First-principles data

Task: estimate the transition-state theory on HSE06-D3(BJ)//r2SCAN+rVV10 result for the reaction Zr(NMe2)4 → ZrC8H24N4* (in which the surface's N-Si bond parts; Zr(NMe2)4 = tetrakis(dimethylamido)zirconium) on amorphous Si3N4, surface groups: 4.3 NH2/nm² + 4.3 NH/nm² (lateral cell area 1.16 nm², under 10 Pa of gas) (remark: r2SCAN+rVV10 missed its lab check on sticking probabilities; its edge-sharing tetrahedra may be unusually reactive; one patch of a glass that a learned potential made; other bonds change too; the slab has a lower form; with estimated vibrations).
Answer: log10 of the net rate per site in s⁻¹, ignoring competing reactions (150 °C) -7.1, log10 of the net rate per site in s⁻¹, ignoring competing reactions (250 °C) -7.0, log10 of the net rate per site in s⁻¹, ignoring competing reactions (350 °C) -6.9 and log10 of the net rate per site in s⁻¹, ignoring competing reactions (450 °C) -6.8

Q: What does transition-state theory on ωB97M-V//r2SCAN+rVV10 give for the reaction SiH3Cl → SiH3* + Cl* on amorphous Al2O3 with 7.2 OH per nm² (1.11 nm² cell, gas at 10 Pa) (remark: r2SCAN+rVV10 missed its lab check on sticking probabilities; a lower path may exist; a product has no bond to the surface, and might desorb; includes a surface proton's move; one patch of a glass that a learned potential made; the product can fall back, so it assumes a further step that takes 1 s; the slab has a lower form; with estimated vibrations)?
A: The log10 of the net rate per site in s⁻¹, ignoring competing reactions (150 °C) is -4.2, the log10 of the net rate per site in s⁻¹, ignoring competing reactions (250 °C) is -4.1, the log10 of the net rate per site in s⁻¹, ignoring competing reactions (350 °C) is -5.6 and the log10 of the net rate per site in s⁻¹, ignoring competing reactions (450 °C) is -6.7.

Q: What does transition-state theory on r2SCAN+rVV10 give for the reaction [C4H9S]* + HfCl4 → Cl* + [C4H9S]HfCl3 at a full inhibitor layer of butanethiol (bound by BuSH → C4H9S* + ½ H2; 5.6 per nm²), less one molecule per cell, on bare TiN(100) slab (lateral cell area 1.78 nm², under 10 Pa of gas) (remark: not checked against measurements; from a constrained structure, not a true saddle; in the adsorbed product the ligand only bridges to the surface; other bonds change too; the constraint may raise the top; the products lie above the transition state; the reference layer relaxed to a lower form; the separated products may be too high; with estimated vibrations)?
A: The log10 of the net rate per site in s⁻¹, ignoring competing reactions (150 °C) is -8.1, the log10 of the net rate per site in s⁻¹, ignoring competing reactions (250 °C) is -6.8 and the log10 of the net rate per site in s⁻¹, ignoring competing reactions (350 °C) is -5.8.

Q: What does transition-state theory on HSE06-D3(BJ)//r2SCAN+rVV10 give for the reaction Hf(MeCp)2Me(OMe) → Hf(MeCp)2(OMe)* + Me* (Hf(MeCp)2Me(OMe) = methoxo(methyl)bis(methylcyclopentadienyl)hafnium) on non-crystalline HfO2 with 6.7 surface OH groups per square nanometer (lateral cell area 1.19 nm², under 10 Pa of gas) (remark: r2SCAN+rVV10 missed its lab check on sticking probabilities; a lower path may exist; one patch of a glass that a learned potential made; other bonds change too; the product can fall back, so it assumes a further step that takes 1 s; with estimated vibrations)?
A: The log10 of the net rate per site in s⁻¹, ignoring competing reactions (150 °C) is -10.0, the log10 of the net rate per site in s⁻¹, ignoring competing reactions (250 °C) is -7.6, the log10 of the net rate per site in s⁻¹, ignoring competing reactions (350 °C) is -7.7 and the log10 of the net rate per site in s⁻¹, ignoring competing reactions (450 °C) is -9.0.

Q: What does transition-state theory on r2SCAN+rVV10 give for the reaction Ru(cymene)(chd) → RuC16H20* + H* + H* (in which further bonds part too; Ru(cymene)(chd) = (1,3-cyclohexadiene)(p-cymene)ruthenium) on clean tungsten (110) surface (lateral cell area 1.13 nm², under 10 Pa of gas) (remark: this method missed its lab check on sticking probabilities; crowded by its periodic images; from a constrained structure, not a true saddle; other bonds change too; the adsorbed molecule has a nearly broken bond; with estimated vibrations)?
A: The log10 of the net rate per site in s⁻¹, ignoring competing reactions (150 °C) is 3.3, the log10 of the net rate per site in s⁻¹, ignoring competing reactions (250 °C) is 4.1, the log10 of the net rate per site in s⁻¹, ignoring competing reactions (350 °C) is 4.1 and the log10 of the net rate per site in s⁻¹, ignoring competing reactions (450 °C) is 4.0.

Task: estimate the transition-state theory on r2SCAN+rVV10 result for the reaction O-H* + Mo(PhEt)2 → O-Mo(PhEt)(PhEt·H)* (Mo(PhEt)2 = bis(ethylbenzene)molybdenum) at a full inhibitor layer of butylphosphonic acid (bound by BuPO3H2 + OH* → PC4H10O3* + H2O; 3.4 per nm²), less one molecule per cell, on non-crystalline SiO2 with 4.1 surface OH groups per square nanometer (lateral cell area 1.45 nm², under 10 Pa of gas) (remark: not checked against measurements; a spectator ligand has slipped on or left its metal; an unconfirmed saddle; one patch of a glass that a learned potential made; the slab has a lower form; with estimated vibrations).
Answer: log10 of the net rate per site in s⁻¹, ignoring competing reactions (150 °C) -27.8, log10 of the net rate per site in s⁻¹, ignoring competing reactions (250 °C) -22.8 and log10 of the net rate per site in s⁻¹, ignoring competing reactions (350 °C) -19.4

Task: estimate the transition-state theory on rev-vdW-DF2//r2SCAN+rVV10 result for the reaction Hf(MeCp)2Me(OMe) → Hf(MeCp)2(OMe)* + Me* (Hf(MeCp)2Me(OMe) = methoxo(methyl)bis(methylcyclopentadienyl)hafnium) at a full inhibitor layer of ethanol (bound by EtOH → C2H5O* + ½ H2; 5.7 per nm²) on clean ruthenium (0001) surface (lateral cell area 1.57 nm², under 10 Pa of gas) (remark: not checked against measurements; a product has no bond to the surface, and might desorb; an unconfirmed saddle; the inhibitors move aside, over an unknown barrier; the product can fall back, so it assumes a further step that takes 1 s; with estimated vibrations).
Answer: log10 of the net rate per site in s⁻¹, ignoring competing reactions (150 °C) -28.4, log10 of the net rate per site in s⁻¹, ignoring competing reactions (250 °C) -23.9 and log10 of the net rate per site in s⁻¹, ignoring competing reactions (350 °C) -22.1

Q: What does transition-state theory on optB88-vdW//r2SCAN+rVV10 give for the reaction O-H* + Hf(MeCp)2Me2 → O-Hf(MeCp)2Me* + CH4 (Hf(MeCp)2Me2 = dimethylbis(methylcyclopentadienyl)hafnium) on non-crystalline TiO2 with 4.1 surface OH groups per square nanometer (lateral cell area 1.46 nm², under 10 Pa of gas) (remark: r2SCAN+rVV10 missed its lab check on sticking probabilities; one patch of a glass that a learned potential made)?
A: The log10 of the net rate per site in s⁻¹, ignoring competing reactions (150 °C) is 4.1, the log10 of the net rate per site in s⁻¹, ignoring competing reactions (250 °C) is 4.1, the log10 of the net rate per site in s⁻¹, ignoring competing reactions (350 °C) is 4.0 and the log10 of the net rate per site in s⁻¹, ignoring competing reactions (450 °C) is 4.0.

Task: estimate the transition-state theory on r2SCAN+rVV10 result for the reaction Mo-[C5H13O2Si]* + MoO2Cl2 → Mo-MoOCl2(O[C5H13O2Si])* at a full inhibitor layer of trimethoxy(propyl)silane (bound by Si(nPr)(OMe)3 → SiC5H13O2* + CH2O* + ½ H2; 2.0 per nm²) on bare Mo(110) (1.54 nm² cell, gas at 10 Pa) (remark: not checked against measurements; from a constrained structure, not a true saddle; the adsorbed precursor is ionized, so this holds only at about one per cell; the product can fall back, so it assumes a further step that takes 1 s; the top may be a constrained point on the way into the layer; with estimated vibrations).
Answer: log10 of the net rate per site in s⁻¹, ignoring competing reactions (250 °C) 4.2, log10 of the net rate per site in s⁻¹, ignoring competing reactions (400 °C) 3.2 and log10 of the net rate per site in s⁻¹, ignoring competing reactions (550 °C) 0.1

Q: What does transition-state theory on r2SCAN+rVV10 give for the reaction Ru(tmm)(CO)3 → Ru(tmm)(CO)2* + CO* (Ru(tmm)(CO)3 = tricarbonyl(trimethylenemethane)ruthenium) at a full inhibitor layer of pivalic acid (bound by tBuCOOH → C5H9O2* + ½ H2; 3.4 per nm²) on clean copper (111) surface (lateral cell area 1.48 nm², under 10 Pa of gas) (remark: not checked against measurements; an unconfirmed saddle; the inhibitors move aside, over an unknown barrier; the product can fall back, so it assumes a further step that takes 1 s; with estimated vibrations)?
A: The log10 of the net rate per site in s⁻¹, ignoring competing reactions (150 °C) is -20.1, the log10 of the net rate per site in s⁻¹, ignoring competing reactions (250 °C) is -18.8 and the log10 of the net rate per site in s⁻¹, ignoring competing reactions (350 °C) is -17.9.

Q: What does transition-state theory on ωB97M-V//r2SCAN+rVV10 give for the reaction O-H* + MoO2Cl2 → O-MoO2Cl* + HCl at a full inhibitor layer of trimethoxy(propyl)silane (bound by Si(nPr)(OMe)3 + H* → SiC5H13O2* + CH4O; 2.3 per nm²) on hydroxylated m-ZrO2(-111) with 4.5 × 10¹⁴ bridging OH/cm² (lateral cell area 1.33 nm², under 10 Pa of gas) (remark: not checked against measurements; no saddle was found; other bonds change too; the products lie above the transition state; with estimated vibrations)?
A: The log10 of the net rate per site in s⁻¹, ignoring competing reactions (250 °C) is -4.7, the log10 of the net rate per site in s⁻¹, ignoring competing reactions (400 °C) is -3.7 and the log10 of the net rate per site in s⁻¹, ignoring competing reactions (550 °C) is -3.0.